According to r2SCAN+U, Sr2FeOsO6 in Fm-3m has a m*_DOS (electrons) of 2.5 m_0, an effective density of states in the conduction band at 300 K of 9.7e+19 cm⁻³, a gap to the next-higher conduction band in the same spin channel of 0.12 eV, an effective mass (holes) of 1.5 m_0, a density-of-states mass m_d* for holes of 2.9 m_0 and an effective DOS N_v (T = 300 K) of 1.2e+20 cm⁻³.